- monoclinic ZrO2, substitutional hydrogen impurity at the oxygen site (H_O), 4e site, 3 Zr + 1 O neighbors, mean distance 2.21 Å: r2SCAN with HSE06 band edges + a polaron self-interaction correction (remark: a charge may not be stable; such peaks were too low in GaN; this method missed its lab check on levels) emission maximum assuming radiative hole capture by a center of charge 0 3.85 eV
- hexagonal La2O3 [P-3m1], interstitial Pt: r2SCAN with HSE06 band edges (remark: a lower state may be missing; an unsure finite-size correction; such peaks were too low in GaN) emission peak energy for radiative electron capture in charge state +4 1.89 eV
- cassiterite (SnO2), copper interstitial (Cu_i): r2SCAN with HSE06 band edges (remark: a lower state may be missing; such peaks were too low in GaN) emission maximum assuming radiative hole capture by a center of charge +1 1.35 eV
- hafnon (HfSiO4), substitutional tantalum impurity at the hafnium site (Ta_Hf): r2SCAN with HSE06 band edges (remark: such peaks were too low in GaN; this method missed its lab check on levels) emission maximum assuming radiative hole capture by a center of charge 0 3.90 eV
- zinc-blende InP, chromium interstitial (Cr_i): r2SCAN+rVV10 with HSE06 band edges (remark: a lower state may be missing; a charge may not be stable; such peaks were too low in GaN) emission peak energy for radiative electron capture in charge state +2 1.08 eV
- hawleyite (CdS), titanium interstitial (Ti_i): r2SCAN with HSE06 band edges (remark: a lower state may be missing; an unsure finite-size correction; such peaks were too low in GaN) emission maximum assuming radiative hole capture by a center of charge +2 0.52 eV
- α-As2Te3 [C2/m], Si on As's site, on the 4i site with 6 Te neighbours at a mean 2.87 Å: r2SCAN+rVV10 with HSE06 band edges (remark: a charge may not be stable; such peaks were too low in GaN; this method missed its lab check on levels) emission maximum assuming radiative hole capture by a center of charge -1 0.40 eV
- macedonite (PbTiO3), cobalt interstitial (Co_i): r2SCAN with HSE06 band edges (remark: a lower state may be missing; such peaks were too low in GaN) emission maximum assuming radiative hole capture by a center of charge +1 1.06 eV
- 1T-HfS2 [P-3m1], Nb on Hf's site: r2SCAN+rVV10 with HSE06 band edges (remark: such peaks were too low in GaN; this method missed its lab check on levels) emission maximum assuming radiative hole capture by a center of charge 0 0.78 eV
- alpha-quartz SiO2 [P3221], interstitial Au: r2SCAN with HSE06 band edges (remark: a lower state may be missing; such peaks were too low in GaN) emission maximum assuming radiative hole capture by a center of charge -1 3.85 eV
- ZnTe [F-43m], Ti on Zn's site: r2SCAN+rVV10 with HSE06 band edges (remark: such peaks were too low in GaN; this method missed its lab check on levels) emission peak energy for radiative electron capture in charge state +1 1.38 eV
- 4H-SiC, substitutional indium impurity at the carbon site (In_C), substitutional site 2b, coordination number 4 with Si ligands, mean bond length at the site 1.88 Å: r2SCAN with HSE06 band edges (remark: such peaks were too low in GaN; this method missed its lab check on levels) emission maximum assuming radiative hole capture by a center of charge -1 1.91 eV
- B1 MgO, substitutional antimony impurity at the magnesium site (Sb_Mg): r2SCAN with HSE06 band edges (remark: an unsure finite-size correction; such peaks were too low in GaN) emission peak energy for radiative electron capture in charge state +3 1.58 eV
- h-BN [P63/mmc], K on B's site: r2SCAN+rVV10 with HSE06 band edges + a polaron self-interaction correction (remark: such peaks were too low in GaN) emission peak energy for radiative electron capture in charge state -1 1.19 eV
- ordered Ga0.125Al0.875N [Cm, No. 8], substitutional ruthenium impurity at the gallium site (Ru_Ga), ordered phase of the alloy: r2SCAN with HSE06 band edges (remark: such peaks were too low in GaN) emission maximum assuming radiative hole capture by a center of charge 0 2.19 eV
- monoclinic HfO2 [P21/c], Ti on Hf's site: r2SCAN with HSE06 band edges (remark: such peaks were too low in GaN; this method missed its lab check on levels) emission maximum assuming radiative hole capture by a center of charge -1 3.15 eV
- wurtzite GaN, substitutional niobium impurity at the gallium site (Nb_Ga): r2SCAN with HSE06 band edges (remark: such peaks were too low in GaN) emission maximum assuming radiative hole capture by a center of charge +1 1.83 eV
- beta-Ga2O3 [C2/m, No. 12], substitutional lead impurity at the gallium site (Pb_Ga), 4i lattice site, nearest-neighbour shell of 6 O atoms, mean separation 2.00 Å: r2SCAN with HSE06 band edges (remark: a charge may not be stable; such peaks were too low in GaN; this method missed its lab check on levels) emission maximum assuming radiative hole capture by a center of charge 0 2.14 eV
- alpha-AlF3 [R-3c], W on Al's site: r2SCAN with HSE06 band edges (remark: such peaks were too low in GaN) emission maximum assuming radiative hole capture by a center of charge 0 4.06 eV
- trigonal Te [P3121], interstitial Ti: r2SCAN+rVV10 with HSE06 band edges (remark: an unsure finite-size correction; a lower state may be missing; a charge may not be stable; such peaks were too low in GaN; this method missed its lab check on levels) emission peak energy for radiative electron capture in charge state +2 0.27 eV
- α-Al2O3, substitutional potassium impurity at the aluminum site (K_Al): r2SCAN with HSE06 band edges + a polaron self-interaction correction (remark: such peaks were too low in GaN) emission peak energy for radiative electron capture in charge state -1 3.58 eV
- sinoite (Si2ON2), substitutional sodium impurity at the silicon site (Na_Si): r2SCAN with HSE06 band edges + a polaron self-interaction correction (remark: an unsure finite-size correction; such peaks were too low in GaN) emission peak energy for radiative electron capture in charge state -2 2.10 eV
- cubic diamond (C), ruthenium interstitial (Ru_i): r2SCAN with HSE06 band edges (remark: a lower state may be missing; not converged with the cell's size; such peaks were too low in GaN) emission peak energy for radiative electron capture in charge state +1 2.73 eV
- ferroelectric LiTaO3 [R3c, No. 161], substitutional hafnium impurity at the tantalum site (Hf_Ta): r2SCAN with HSE06 band edges + a polaron self-interaction correction (remark: such peaks were too low in GaN; this method missed its lab check on levels) emission peak energy for radiative electron capture in charge state 0 2.98 eV